DFT results

r²SCAN predicts that Ni3Sb2Te2 (space group Cm) has an E_form of -0.21 eV per atom.
r²SCAN gives Sc10In3Sb3 (space group P-62m) a volumetric mass density of 5.15 g/cm3, a ΔE vs. competing phases of -1 meV/atom, an atomization energy per atom of 4.18 eV per atom and a N(EF) of 0.51 per eV per atom.
r²SCAN gives SrAcZn2 (space group Fm-3m) a volumetric mass density of 6.28 g/cm3, a ΔE vs. competing phases of 11 meV/atom, an atomization energy per atom of 2.30 eV per atom and a N(EF) of 0.56 per eV per atom.
r2SCAN+U gives Y3U2O10 (space group C2/m) a theoretical energy band gap of 0.36 eV.
the study of adsorption in BEEF-vdW (on RPBE's structures) gives the (130) surface of LuPt2Ge (space group Cmcm) a BEEF-vdW ensemble spread of the H* binding energy of 0.09 eV.
r²SCAN gives Zr4Ta2C5 (space group C2/m) a modulus of rigidity of 158 GPa and a Young's modulus of 382 GPa.
r2SCAN+U predicts that Fe2Ge3O8 (space group P43212) has a theoretical energy band gap of 1.90 eV.
r²SCAN gives SrMnGe (space group P4/nmm) a net spin moment of 0.00 μB/atom.
HSE predicts that Cu2MgO4 (space group I41/a) has an E_form of -1.02 eV per atom.
r²SCAN gives Ti3Pb (space group P63/mmc) a volume of 19.0 Å³/atom.
r²SCAN gives Y6VO12 (space group R-3) a highest magnetic moment on any atom of 0.16 Bohr magnetons, a Js of 0.05 T, an absolute spin polarisation at the Fermi level of 100 % and a min(E_non-FM) − EFM of 13 meV per magnetic atom.
r²SCAN gives the (041) facet of TbSnGe (space group Cmcm) a specific surface energy of 0.81 J/m^2.
r²SCAN gives AcVO3 (space group Pm-3m) a modulus of rigidity of 104 GPa and a Young's modulus of 264 GPa.
r²SCAN predicts that AgCd2InS4 (space group Pmn21) has a net spin moment of 0.00 μB/atom.
r²SCAN gives the (100) facet of Ta4C3N (space group Pm-3m) (remark: on the Ta2CN side of (100), O next to Ta, H to C and Ta) a dissociation barrier of adsorbed H2O (r2SCAN) of 0.50 eV and a transition-state (TS) energy for H2O splitting at the r2SCAN level of -0.259 eV.
r²SCAN gives MnPd15Se32 (space group P-1) (remark: the magnetic order is undecided) a net spin moment of 0.10 μB/atom.
r2SCAN+rVV10 gives orthorhombic calcium titanate (space group Pnma) a vertical energy gap from the conduction band edge to the next band up of 0.01 eV, a closest approach in energy of the top valence band to the next lower band around the VBM of 0.00 eV, a hole effective mass in the lightest direction of 2.63 m_e, a mh* along the heaviest direction of 3.41 m_e, a depth of the highest opposite-spin valence state below the valence band maximum of 0.00 eV and a splitting between the top two valence bands at the VBM of 0.02 eV.
r²SCAN predicts that the (10-11) facet of BaLa7Ti8Sb8O48 (space group C2) has a specific surface energy of 0.85 J/m^2.
r²SCAN predicts that the (010) facet of TaNb2Mo2 (space group Cmcm) has an oxygen adsorption energy calculated with the r²SCAN functional of -2.438 eV.
GGA-PBEsol predicts that the (221) facet of cubic perovskite BaMoO3 has a work function φ of 3.23 eV.
GW (G0W0@r2SCAN) predicts that 8H-silicon carbide (start: r²SCAN) has a theoretical energy band gap of 3.01 eV. When it is measured, the band gap is 2.86 eV (8H, indirect, exciton gap).
r²SCAN gives the (010) facet of Bi2O2S (bismuth oxysulfide) (space group Pnnm) (remark: may be polar) a specific surface energy of 1.33 J/m^2.
r2SCAN, averaged at 300 K, over all directions predicts that InGa3O6 (space group Cm) has an avg. mh* of 4.08 m_e.
r2SCAN, against HSE06's band edges gives B on Si's site in alpha-quartz SiO2 (space group P3221) an ionisation energy of the defect's deepest level with respect to the closer band edge of 2.92 eV, an acceptor ionization energy of 2.92 eV, a classical capture barrier of 1.80 eV and an E_peak of the acceptor emission of 3.32 eV.